Simulation summary

| formula | space group | case | theory | volume [Å³/atom] |
|---|---|---|---|---|
| tetragonal Bi2HgNa2Sr2Zn | P-4m2, no. 115 | (3,3) superlattice | PBEsol | 29.0 |